Calculated properties

Q: What does SevenNet-0 (machine-learned potential) give for MgPd6Au (P4/mmm, no. 123)?
A: The volume is 16.0 Å³ per atom.